Computed values

formula  symmetry  theory  remark  mean electron effective mass [electron masses]
ordered Hf0.6Zr0.4SSe  Cm, monoclinic  r²SCAN+rVV10  doubtful  0.56